DFT results

Crystal	Space group	System	Theory	Remark	Result	measured
CdHg2SeTe2	No. 5	Al_Cd center, 1/4 substitution	vdW-DF-cx	doubtful: it includes the strain energy of another functional's geometry	substitutional energy -0.15 eV	-
Ag9PdCu6	C2/m	far pair	DFT (PBEsol)	-	pair association energy (negative favors association) 0.004 eV	-
Sr2Nb2O7	No. 12	(110) facet, 5.6 Å thin film	HSE06 hybrid DFT	-	computed bandgap energy 5.44 eV	bulk Sr2Nb2O7 (phase not stated): band gap = 3.9 eV (indirect, with tail to 3.4 eV, photoelectrolysis quantum efficiency)
Ti6SiC2N2	No. 12	-	r2SCAN meta-GGA	-	formation energy per atom -1.10 eV atom⁻¹	-
chalcopyrite CuAlS2	-	Sb_Al center, 1/8 substitution	DFT-LDA	doubtful: it includes the strain energy of another functional's geometry	substitutional energy 3.59 eV	-
PdNiSn4	No. 14	(010) facet, 10.4 Å thin film	HSE06 hybrid DFT	doubtful: the cells may differ in a second way, such as a distortion that only some of them made, so their differences needn't come from the stated change	E_vac − EF 4.32 eV	-
2H-SiC	No. 186	W_Si center, 1/36 substitution	r²SCAN+D3(BJ)-ATM	-	cell spin magnetic moment 2 μ_B; maximum local spin moment 0.892 μ_B	-
CaSc4NiO8	R3m	-	r2SCAN meta-GGA	-	lattice parameter a 6.334 Å; lattice parameter c 15.11 Å	-
Pt3Ag7	No. 25	(110) facet, 6.9 Å thin film	HSE12s	-	density of states within about 0.2 eV of the Fermi energy 0.384 states/eV per atom	-
HgSnBi2	Fm-3m	(110) surface, 10.8 Å film	WC	doubtful	E_vac − EF 4.13 eV	-
Cu3In	I4/mmm	Au substituting for Cu (site 2 of 2), 1 in 24	SOGGA	doubtful: it includes the strain energy of another functional's geometry	substitutional energy -0.18 eV	-
NbRuIr2	No. 123	Nb_Ru⁰ center, 32 atoms/cell	r2SCAN meta-GGA	-	average outward relaxation of the first-neighbor shell around the defect 0.036 Å; largest displacement of a host atom 0.092 Å	-
Mg2V2O7	C2/m	neutral O vacancy (2-fold site), 33-atom cell	DFT-LDA	-	cell spin magnetic moment 2 μ_B; maximum local spin moment 0.829 μ_B	-
Sc2CF2	-	v_F⁰ center in a sheet, 35 atoms/cell	GAM	doubtful	E_vac − EF 3.65 eV	-
Sr2BiF2	I4/mmm	(101) surface, 15.5 Å film	HSEsol	-	computed bandgap energy 0.00 eV	-
NbMo5PtAg	Pmm2	-	SOGGA11	-	density of states within about 0.4 eV of the Fermi energy 1.014 states/eV per atom	-